Mn1 Ni1 S1 Te1 in R3m, neutral antisite Mn on the Te sublattice (Mn_Te), 28-atom cell | LDA | electronic density of states near the Fermi level (within about 0.4 eV) 0.631 states/eV per atom | spin polarisation in the vicinity of the Fermi level 30.85 % | total spin magnetic moment of the cell 29.34 Bohr magnetons | maximum local spin moment 3.980 Bohr magnetons
As1 Cd1 H1 K2 in P21/m, In-for-Cd substitution (In_Cd), 1 in 8 | MACE-MPA-0 (machine-learned potential) | energy of substitution 0.26 eV
Mn6 Mo1 Ti5 in Immm | r²SCAN | lowest zone-center optical phonon frequency (negative if imaginary) 156.4 cm-1
(010)-oriented C1 Fe2 Ge2 Sc1 Y1 surface in Cm, 7.7 Å film | HSE03 (remark: doubtful: it includes the strain energy of another functional's geometry) | γ_surf 1.38 J m⁻²
C3 Si2 W1 in P3m1, B-for-C substitution (B_C) (next to 4 Si), 1 in 12 | SevenNet-l3i5 (machine-learned potential) | energy of substitution 1.22 eV
Ca6Mg5Al in C2/m, neutral Mg vacancy (site 3 of 3), 24-atom cell, from the pure elements | optB88-vdW (remark: doubtful: it includes the strain energy of another functional's geometry) | E_form 0.72 eV
Ca2 Pt4 Sc1 Si3 in C222, neutral Si vacancy defect (v_Si) (8-fold site), 30-atom cell, from the pure elements | r²SCAN (remark: doubtful: it includes the strain energy of another functional's geometry) | E_form 2.10 eV
stannite-type Cu2HgSnTe4, W-for-Sn substitution (W_Sn), 1 in 4 | r2SCAN+rVV10 (remark: doubtful: the moment doesn't fit the electron count, so bands are partly filled on this k-mesh) | total spin magnetic moment of the cell 1.778 Bohr magnetons | maximum local spin moment 1.286 Bohr magnetons
geikielite (magnesium titanate) in R-3, In-for-Ti substitution (In_Ti), 1 in 8 | PBEsol | theoretical largest gap near E_F 3.384 eV | theoretical occupied-unoccupied gap 0.000 eV; vs experimental value: undoped MgTiO3 (geikielite, R-3): band gap 3.7 eV
Sr2AgAuO4 in C2/m, neutral O interstitial, 24-atom cell | r²SCAN | largest displacement of a host atom 1.196 Å
(11-20)-oriented Ga2 Ru3 V3 surface in R3m, 10.5 Å film | HSE06 (remark: doubtful: it includes the strain energy of another functional's geometry) | γ_surf 2.56 J m⁻²
In2GaP2Sb in I-4m2 | r²SCAN | heat of formation -0.28 eV per atom
Ir1 Ru1 Sn1 Ti1 in I-4m2, Zn-for-Sn substitution (Zn_Sn), 1 in 8 | r²SCAN | lattice parameter a 4.251 Å | c lattice constant 6.807 Å | average bond length at the dopant site (12 nearest neighbors) 2.768 Å | lattice volume change on a per-atom basis -1.251 %
Al2 Ga1 In1 P4 in I-42m, Sn-for-Al substitution (Sn_Al), 1 in 16 | PBEsol | theoretical largest gap near E_F 1.517 eV | theoretical occupied-unoccupied gap 0.000 eV
orthorhombic molybdenum monoboride, Au-for-Mo substitution (Au_Mo), 25% Au | AM05 | electronic density of states near the Fermi level (within about 0.4 eV) 0.383 states/eV per atom
La3Bi2Se in P-3m1, (10-10) surface, 7.8 Å film | HSE06 | electronic density of states near the Fermi level (within about 0.2 eV) 0.502 states/eV per atom
SrGeF6 in Fm-3m | PBEsol | theoretical smallest direct gap 6.280 eV
(101)-oriented Ca1 Co2 Sn2 surface in I4/mmm, 7.8 Å film | PBEsol | electron work function 4.01 eV
SrVSi2O7 in P21/m, In substituting for V, 1 in 4 | HSE06 | theoretical occupied-unoccupied gap 0.442 eV | total spin magnetic moment of the cell 2 Bohr magnetons | maximum local spin moment 1.025 Bohr magnetons
(110)-oriented Ga1 La2 Rh2 surface in Cmce, 7.6 Å film | r2SCAN+SOC | electronic density of states near the Fermi level (within about 0.2 eV) 0.794 states/eV per atom
ilmenite-type MgGeO3 in R-3, P substituting for O, 1 in 24 | r2SCAN+D3(BJ) | theoretical occupied-unoccupied gap 1.539 eV
Au3 O6 Tl1 in C2/m, ultrathin sheet, 2 layers | rVV10 | cleavage energy 0.60 J m⁻²
C2 In1 Zn1 Zr4 in P-6m2 | HSE06 | theoretical VBM–CBM gap 0.00 eV
calcium orthostannate in Pbam, B-for-Sn substitution (B_Sn), 1 in 4 | PBEsol | total spin magnetic moment of the cell 1 Bohr magnetons | maximum local spin moment 0.451 Bohr magnetons
ordered Ta0.5Nb0.5C in I41/amd | PBEsol | volume 11.0 Å³/atom
ordered Sn0.1875Ge0.4375Si0.375 in Cm, neutral antisite Si on the Ge sublattice (Si_Ge) (site 1 of 7), 48-atom cell | PBEsol | theoretical occupied-unoccupied gap 0.000 eV
RbMgIrCl6 in P312, (11-20) surface, 9.4 Å film | r²SCAN | conduction band minimum below the vacuum level 5.22 eV
Ta2AgAl3 in P63/mmc, (10-10) surface, 9.0 Å film | SOGGA | electron work function 4.29 eV
CaCuO2 in Cmmm, (110) surface, 8.1 Å film | AM05 | electronic density of states near the Fermi level (within about 0.2 eV) 0.942 states/eV per atom
Al10 As1 P7 Sb2 in Pm | PBEsol | heat of formation -0.29 eV per atom
Cr4SnS8 in F-43m, (001) surface, 10.0 Å film | TM | net spin moment 0.92 Bohr magnetons per atom
(11-20)-oriented I6 K1 Mn1 Sb1 surface in P312, 3.8 Å film | HISS (remark: doubtful: a label or description may not fit the structure that was computed) | IP 6.98 eV